| formula | system | theory | remark | log10(k/s⁻¹) from the adsorbed state at 250 °C |
|---|---|---|---|---|
| amorphous SiO2 surface bearing 4.1 OH groups per nm² | reaction O-H* + Hf(MeCp)2Me(OMe) → O-Hf(MeCp)2Me* + MeOH (Hf(MeCp)2Me(OMe) = methoxo(methyl)bis(methylcyclopentadienyl)hafnium) at a full inhibitor layer of butylphosphonic acid (bound by BuPO3H2 + OH* → PC4H10O3* + H2O; 3.4 per nm²), less one molecule per cell,, in-plane cell area 1.45 nm², pressure of the gas 10 Pa | transition-state theory on HSE06-D3(BJ)//r2SCAN+rVV10 | not checked against measurements; a spectator ligand has slipped on or left its metal; from a constrained structure, not a true saddle; one patch of a glass that a learned potential made; the slab has a lower form; with estimated vibrations | -4.8 |
| clean (0001) surface of ruthenium | reaction HfCpCl3 → Hf(C5H5)Cl2* + Cl* (HfCpCl3 = trichloro(cyclopentadienyl)hafnium) at a full inhibitor layer of acetylacetone (enol) (bound by Hacac → C5H7O2* + ½ H2; 2.5 per nm²), in-plane cell area 1.57 nm², pressure of the gas 10 Pa | transition-state theory on rev-vdW-DF2//r2SCAN+rVV10 | not checked against measurements; from a constrained structure, not a true saddle; the inhibitors move aside, over an unknown barrier; the top may be a constrained point on the way into the layer; with estimated vibrations | 1.9 |
| amorphous Si3N4 with surface densities of 4.3 NH2 and 4.3 NH per nm² | reaction N-H* + Hf(NMe2)4 → N-Hf(NMe2)3* + HNMe2 (Hf(NMe2)4 = tetrakis(dimethylamido)hafnium) at a full inhibitor layer of butyltrihydroxysilane (bound by Si(nBu)(OH)3 + NH2* → SiC4H11O3* + NH3; 3.4 per nm²), in-plane cell area 1.16 nm², pressure of the gas 10 Pa | transition-state theory on HSE06-D3(BJ)//r2SCAN+rVV10 | not checked against measurements; from a constrained structure, not a true saddle; its edge-sharing tetrahedra may be unusually reactive; one patch of a glass that a learned potential made; the slab has a lower form; with estimated vibrations | -59.7 |
| amorphous HfO2 surface bearing 6.7 OH groups per nm² | reaction O-H* + Ru(tmm)(CO)3 → O-Ru(CO)3(tmm·H)* (Ru(tmm)(CO)3 = tricarbonyl(trimethylenemethane)ruthenium) at a full inhibitor layer of trimethoxy(propyl)silane (bound by Si(nPr)(OMe)3 + H* → SiC5H13O2* + CH4O; 2.5 per nm²), in-plane cell area 1.19 nm², pressure of the gas 10 Pa | transition-state theory on ωB97M-V//r2SCAN+rVV10 | not checked against measurements; from a constrained structure, not a true saddle; one patch of a glass that a learned potential made; with estimated vibrations | -27.7 |
| amorphous Al2O3 surface bearing 7.2 OH groups per nm² | reaction O-H* + Mo(MeCp)(CO)2(NO) → O-Mo(CO)2(NO)* + MeCpH (Mo(MeCp)(CO)2(NO) = dicarbonyl(methylcyclopentadienyl)(nitrosyl)molybdenum) at a full inhibitor layer of acetic acid (bound by AcOH + OH* → C2H3O2* + H2O; 5.4 per nm²), in-plane cell area 1.11 nm², pressure of the gas 10 Pa | transition-state theory on rev-vdW-DF2//r2SCAN+rVV10 | not checked against measurements; one patch of a glass that a learned potential made; the reference layer relaxed to a lower form; the slab has a lower form; with estimated vibrations | -17.0 |